First-principles data

Formula; Symmetry; Method; Calculated direct band gap [eV]
NaSr2LaTe4 (sodium strontium lanthanum telluride); P2/m; RS-DDH+SOC; 1.667
LaAuO2; R-3m; revPBE0; 4.742